{"formula": "interstitial-type B defect in an electrode/dielectric/electrode stack of Ru(0001) and amorphous HfO2", "case": "1.5 Å from the outermost electrode layer at interface 1, areal density 10.5×10¹³ cm⁻²", "xc": "LAK", "remark": "one site in one model", "number of electrons donated to the metal gate by the defect, Bader partitioning": 0.26, "Bader charge of the B atom [e]": 0.58}
{"formula": "anatase TiO2 with 1 Ce for Ti in 8 formula units", "case": "stress-free, space group Cm, the ideal anatase cell's axes a ≤ b", "xc": "PBEsol", "remark": "not checked against measurements; functionals give different space groups; the cell is polar, so this may be a frozen ferroelectric's response; includes local shifts around the defects", "ionic dipole moment per unit volume from formal charges [μC/cm2]": 7.9}
{"formula": "InGaZnO4", "sg": "P2/m", "case": "Al_Zn-V_O, ordered cation arrangement, at the O site with 3 In and 1 Zn nearest neighbours, mean distance 2.12 Å, net magnetization 1 μB in charge state +2 and 0 μB in charge state +1, metastable structure in charge state +1", "xc": "DD-r2SCAN + one-dimensional multiphonon theory with HSE06 coupling", "remark": "one charge is never the lowest (negative U); the pair isn't bound at some charges; from an extrapolated curve; near or past the s-wave limit, so it only shows fast capture; such values missed their lab check badly, and real capture can be far faster", "direct NMP electron capture cross section, 300 K, charge state +2 [cm²]": 6.4e-12}
{"formula": "hydroxylated anatase TiO2(001) at a terminal OH coverage of 4.7 nm⁻²", "case": "C atom (in C11H24HfN3; bonded to H, 2 C and Hf; one of 5 alike) of reacted HfCp(NMe2)3 (turned into C11H24HfN3 (with H from the slab, on O)), at a coverage of 0.78/nm²", "xc": "r2SCAN ΔSCF on r2SCAN+rVV10 geometries", "remark": "not checked against measurements; the real surface's full reconstruction is left out; other products may be lower", "C 1s chemical shift ΔEb against C with H, 2 C and Hf neighbours in HfCp(NMe2)3 vapour [eV]": -0.17, "initial-state part of the C 1s shift (relative to C bonded to H, 2 C and Hf in gaseous HfCp(NMe2)3) [eV]": 0.71, "final-state (screening) part of the C 1s shift (relative to C bonded to H, 2 C and Hf in gaseous HfCp(NMe2)3) [eV]": -0.88}
{"formula": "reaction Mo(PF3)6(g) + 18 chd(g) → Mo(s) + 18 C6H6(g) + 6 PH3(g) + 18 HF(g)", "case": "chd: 1,3-cyclohexadiene", "xc": "rev-vdW-DF2", "remark": "this method missed its lab check, putting depositions too far uphill", "electronic reaction energy ΔEr [eV]": 8.06, "free energy of reaction, ΔGr, at 200 °C and a partial pressure of 1 bar for each gas [eV]": -9.55, "free energy of reaction, ΔGr, at 300 °C and a partial pressure of 1 bar for each gas [eV]": -12.71, "free energy of reaction, ΔGr, at 400 °C and a partial pressure of 1 bar for each gas [eV]": -15.90}
{"formula": "zinc-blende Si0.5Ge0.5", "case": "V_Ge center, an ordered alloy, charge -1, spin 1/2, about Cs symmetry, nucleus: Si with 3 Ge at 2.42 to 2.47 Å, 3.33 Å from the atom with the most spin", "xc": "r2SCAN on HSE06 geometries", "remark": "a lower, rearranged state exists; the state is in doubt; the ground state is unsure; the isotropic part lacks core polarization", "A_iso(²⁹Si) [MHz]": -363, "²⁹Si anisotropic hyperfine parameter b (with A∥ = a + 2b) [MHz]": -17.9}
{"formula": "bare ruthenium (0001) substrate", "case": "band of the wag of NH2 bonded to N and Ru (one mode per cell) at the reacting site after the step N2H4 → NHNH2* + H* (N2H4 dissociates at a bond to H), supercell cross-section 1.0 nm²", "xc": "rev-vdW-DF2", "remark": "not checked against measurements; the product may have lower forms", "absolute IR intensity A per cell (E-field perpendicular to the surface) [km/mol]": 22}
{"formula": "Si(001)-(2×1):H surface", "case": "band of the scissor of SiH2 bonded to two Si (2 modes per cell) at the reacting site before the step H* + H* → H2(g) (with both atoms from the first of two neighbouring top atoms that aren't dimerised (SiH-H and SiH-H); each site atom also has an outer H), supercell cross-section 2.4 nm²", "xc": "PBEsol", "remark": "not checked against measurements; rough, from few k-points", "absolute IR intensity A per cell (E ∥ surface, both directions summed) [km/mol]": 21}